Computed values

* Cu2MgSnTe4 in I-42m: r2SCAN with spin-orbit coupling overall share of the valence edge's spins on one axis in r2SCAN 50 %, spin splitting at the conduction edge in r2SCAN 0.000 meV, linear coefficient of the conduction edge's spin splitting in r2SCAN 0.31 eV Å, share of Rashba's pattern in the conduction edge's spins in r2SCAN 0.00 %, share of the conduction edge's spins on one axis in r2SCAN 50 %, overall share of the conduction edge's spins on one axis in r2SCAN 50 %